Calculated properties

At the G₀W₀@r2SCAN level, TmBi2O4I (P4/mmm) (remark: 4f levels left out) shows a calculated G0W0 band gap of 2.81 eV. According to r2SCAN, cubic Pd6Ag2S (Fm-3m, No. 225) has a ΔEf of -0.2 eV per atom. According to r2SCAN, monoclinic LiSm2IrO6 (P21/c, No. 14) (remark: 4f moments left out) has a largest atomic magnetic moment of 0.80 μ_B, a magnetic polarization J of 0.00 T and a lowest energy among non-FM spin configurations, referenced to FM of -6 meV per magnetic atom. At the r2SCAN level, CaRu4As12 (Im-3) shows a density of 7.18 g/cm³, an energy relative to the most stable decomposition products of 23 meV/atom, a cohesion energy of 4.08 eV per atom and an electronic DOS g(EF) of 0.32 per eV per atom. At the r2SCAN+rVV10 level, tetragonal NOClF4 (I4cm, No. 108) shows a hole polaron level above the VBM of 2.78 eV and an EST(h⁺) of 1.329 eV. At the r2SCAN level, a rhombohedral bismuth selenide(0001) slab (R-3m, No. 166) shows an ionisation energy of 6.0 eV. According to r2SCAN, a hcp titanium(10-11) slab has a fluorine adsorption energy calculated with the r²SCAN functional of -3.182 eV. At the r2SCAN level, trigonal Ag3O (P-31m, No. 162) shows a ΔEf of -0.1 eV per atom. At the a fit to the RPA's screening (on r2SCAN's bands) level, tetragonal Ba3Sn2O7 (I4/mmm, No. 139) shows a range-separation parameter of 1.40 Å⁻¹. According to r2SCAN, orthorhombic CaAgIn4 (Cmcm, No. 63) has a modulus of elasticity in shear of 20 GPa and a Young's modulus (Y) of 54 GPa. According to r2SCAN+rVV10, monoclinic Zr3AsTe3 (P21/m, No. 11) has a modulus of elasticity in shear of 40 GPa and a Young's modulus (Y) of 99 GPa. According to r2SCAN, hexagonal Zr5CuPb3 (P63/mcm, No. 193) has a bulk elastic modulus of 110 GPa.